Computed values

compound & space group & theory & result \\
\hline
trigonal ZrNbCGa & #164 & DFT-LDA & formation energy -0.68 eV/atom \\
rhombohedral Zn$_{3}$CaSe$_{3}$Te & #160 & HSE06 hybrid DFT & volume 27.5 Å³/atom \\
orthorhombic Co$_{2}$AuAgSr$_{2}$Si$_{4}$ & #21 & HSEsol & density of states within about 0.2 eV of the Fermi level 0.294 states/eV per atom; spin polarisation near the Fermi level -11.14 %; largest spin moment on one atom 1.973 μB \\
orthorhombic InAg$_{2}$SrGe & #44 & PET-OMat-S (machine-learned potential) & lowest optical phonon at the zone centre (negative if imaginary) 66.23 cm⁻¹ \\